First-principles data

Compound; Space group; Case; Functional; Remark; Result
non-crystalline In–Ga–Zn oxide with [In]:[Ga]:[Zn] = 2:1:3; -; "Zn atom (with a share of the trapped electrons; neighbours O at 2.01, 2.01 and 2.12 Å; nearest metal Zn at 2.42 Å; 4.44 Å from the defect) at interstitial H (charge -1; as a hydroxyl; nearest metals Zn at 2.5 Å, Ga at 2.7 Å, Zn at 2.7 Å, In at 2.9 Å and In at 2.9 Å)"; LAK on r2SCAN geometries; "such values missed their lab check; a learned potential made the glass; it may ionize in a larger cell; metals trap two of the electrons, and in HSE06 such forms are almost never as stable as charge +1; includes a lasting rearrangement of the glass"; "quadrupole coupling C_Q of ⁶⁷Zn 26.5 MHz; field-gradient asymmetry η 0.46"
orthorhombic (Pca2_1) ZrO2(001) ferroelectric capacitor with C-terminated TaC(111) electrodes at zero bias; -; 8 cation planes thick, rock-salt TaC strained to fit the film, abrupt single-domain model, polarization counted from cubic fluorite; PBEsol with a finer k-mesh on r2SCAN+rVV10 geometries; "the same calculation in r2SCAN+rVV10 missed its lab check; an electrode reconstructed; includes any change in the interface's bonding"; change in the electron barrier on polarization switching (pointing away from the electrode minus toward it) -0.36 eV
aqueous-phase scission of the tantalum–oxygen bond in TaO(OH)2-OTaO(OH)2 (a molecular model for Ta2O5) by the OH⁻ ion; -; 3 further explicit waters, etchant at 1 mol/L, hydrolysis; ωB97M-V/SMD//B3LYP-D4; "this method missed its lab check; the metal has fewer neighbors than in many solids, so may react far more easily than its film; the metal may hold too few waters; ωB97M-V's barriers on metals are below measured ones; forms with a further bridge, which can be much lower, were left out"; "gas-phase electronic part of the Gibbs energy barrier at 25 °C 40.7 kJ/mol; continuum solvation part of the Gibbs energy barrier at 25 °C 10.5 kJ/mol; zero-point part of the Gibbs energy barrier at 25 °C -1.2 kJ/mol"
4H-carborundum; P63mc, No. 186; C-Sc pair (C_i–Sc_Si), on the quasi-cubic site of Si, net spin 0 μB at charge -1 and 1 μB at charge -2; DD-r2SCAN; such values missed their lab check; "vertical emission energy if radiative (electron capture at charge -1) 0.20 eV; vertical photoionization energy (electron release from charge -2) 1.15 eV; vertical emission energy if radiative (hole capture at charge -2) 2.35 eV; vertical photoionization energy (hole release from charge -1) 3.30 eV"
bare β-Ga2O3(010); -; "surface O atom (bonded to 2 Ga, and to Si of the adsorbate; level with the adsorbate-free surface's top heavy atom; one of 2 alike) beside reacted SiH2Cl2 (split into SiH2 (on O) and 2 × Cl (on Ga)), coverage 0.73 per nm²"; HSE06 ΔSCF on r2SCAN+rVV10 geometries; "its lab check passed, but had no case like this; the surface is metastable, as it has a lower form; other products may be lower"; "core-level O 1s binding energy (from the vacuum level of the adsorbate-free surface, calibrated to one measured line) 537.81 eV; core-level O 1s binding-energy shift (relative to the substrate's own line) 1.52 eV"
initially bare amorphous InGaZnO4, then modified (added HCl: 6.0 per nm²); -; recoil ejection of H2O from the surface, kick along the outward normal to the group H2O as a whole, which has 1 O-Ga bond to the surface and whose O lies 1.87 Å below the highest atom, 1.16 nm² cell at 0 K; r2SCAN+rVV10 on r2SCAN geometries; "not checked against measurements; a learned potential made the glass"; frozen-atom removal energy (to take neutral H2O far away with every atom frozen) 2.89 eV
reaction Ir(cod)(Cp)* → Ir(cyclo[CCHCHCHCH])(cod)* + H* on Ir(211) precovered with 5.5 H per nm²; -; 1.82 nm² cell, cod: 1,5-cyclooctadiene; rev-vdW-DF2; "this method missed its lab check on clean surfaces' barriers; the barrier may be far too high, as the path may not begin at the reactant's lowest pose; the clean surface's value is doubtful"; energy of the transition state less that on the clean surface, both relative to the gas 0.94 eV
hydroxyl-covered hexagonal La2O3(0001) bearing 10.0 OH groups per square nanometer; -; Xe atom (no bond to the surface) of reacted XeF2 (split into Xe (with no bond to the surface) and 2 × F (on La)), coverage 0.83 per nm²; PBEsol ΔSCF on r2SCAN+rVV10 geometries; "not checked against measurements; one of several forms of this termination; the surface is metastable, as it has a lower form; other products may be lower; a little less sure, as it converged slowly"; core-level Xe 3d5/2 binding-energy shift (relative to Xe bonded to 2 F in gaseous XeF2) -4.86 eV
Si(111), with one F on each top Si atom; -; etch step ClF(g) → Cl (on the site's own Si) + F (on the site's own Si), with the surface's Si-Si (the named bond) and Si-F parted, and Si-F formed (the first reaction of ClF near the Si-Si back bond of (*Si)3SiF), 1.15 nm² cell; r2SCAN+rVV10; not checked against measurements; "adsorption energy before reaction (negative if bound) -0.18 eV; reaction energy (from the separated reactants to the product) -4.01 eV"
Ir in place of one Ti atom 4.5 Å below the Ti(0001) surface; -; -; r2SCAN+rVV10 on rescaled rev-vdW-DF2 geometries; "the same calculation in rev-vdW-DF2 missed its lab check on pure metals; magnetic, but relaxed without spin"; substitution energy (Ir taken from solid Ir, Ti returned to solid Ti) -1.55 eV
rhodium aluminide; Pm-3m, No. 221; vacancy-assisted Li migration, on Rh's site, paired with a vacancy of Rh; r2SCAN meta-GGA; -; "Bader charge of Li (in the lowest state) 0.83 e; magnetic moment of Li (in the lowest state) 0 μB; relaxation volume (in the lowest state) -3.7 Å³; shortest Li-Al distance (in the lowest state) 2.57 Å; shortest Li-Rh distance (in the lowest state) 2.95 Å"
amorphous As2Se3; -; reaction As-As + HF → As-F + H-As of one molecule with one As-As bond, at one 2.57 Å bond picked for a low product, with the attacked As bonded to 2 Se and 1 As, and the leaving As to 2 Se and 1 As at angles of 97° and 98° to the bond; rev-vdW-DF2 on r2SCAN+rVV10 geometries; "not checked against measurements; a learned potential made the glass"; energy of the molecule beside the bond before it reacts (relative to the free gas and the empty glass) -0.25 eV